Task: estimate the PBE result for Au3Bi2 in P-3m1, no. 164.
Answer: DOS within ~0.2 eV of EF 0.479 states/eV per atom

Q: What does r2SCAN give for Sn2PbSi in P21/m, no. 11 (lattice fixed to that of Sn2GeSi)?
A: The DOS within ~0.2 eV of EF is 0.348 states/eV per atom.

Q: What does PBEsol give for Mo2PtNiSi4 in Pm, no. 6 (lattice fixed to that of Ti2PtNiSi4)?
A: The DOS within ~0.2 eV of EF is 0.798 states/eV per atom.

Task: estimate the MS2 result for CuPt-ordered GaAs0.5Sb0.5.
Answer: DOS within ~0.2 eV of EF 0.014 states/eV per atom

Task: estimate the PBEsol result for ordered PtNiSi0.5Ge1.5 in Pm, no. 6 (+3% biaxial (010) strain at constant perpendicular cell length).
Answer: DOS within ~0.2 eV of EF 0.335 states/eV per atom, strain energy 26.10 meV/atom and average in-plane stress (σxx + σyy)/2 (tensile > 0) 8.999 GPa

Q: What does WC give for PtMoS4 in P2/m, no. 10?
A: The DOS within ~0.2 eV of EF is 0.560 states/eV per atom.

Q: What does rev-vdW-DF2 give for TiReS2Se2 in P-6m2 (on the lattice of NbReS2Se2)?
A: The DOS within ~0.2 eV of EF is 0.578 states/eV per atom.

Q: What does PBEsol give for Lu3Pt2PdBi3 in Imm2, no. 44 (remark: doubtful)?
A: The DOS within ~0.2 eV of EF is 0.050 states/eV per atom.

Task: estimate the PBEsol result for ZnRuP2 in R3m.
Answer: DOS within ~0.2 eV of EF 0.705 states/eV per atom and average vF 3.868 10⁵ m/s

Task: estimate the LDA result for TiMoN in I41md, no. 109 (biaxially strained by -0.8% in the (001) plane).
Answer: DOS within ~0.2 eV of EF 0.898 states/eV per atom

Q: What does rev-vdW-DF2 give for MoReS4 in P-6m2?
A: The DOS within ~0.2 eV of EF is 0.591 states/eV per atom, the near-EF spin polarization is 8.94 % and the largest atomic spin magnetic moment is 0.239 μB.

Q: What does SCAN give for MgHfSc2 in Pmm2, no. 25 (external pressure of 8 GPa)?
A: The DOS within ~0.2 eV of EF is 1.155 states/eV per atom.